TiNb2C2 (C2/c) by r2SCAN meta-GGA => α²F-weighted log-average phonon energy from r2SCAN 19.7 meV, London magnetic penetration depth of the defect-free crystal from r2SCAN 70 nm, clean-limit coherence length (r2SCAN) 46 nm, superconducting gap variation over the Fermi surface (r2SCAN) 52 %, r2SCAN product λ⟨ω²⟩ of EPC constant and mean square phonon frequency 788 meV²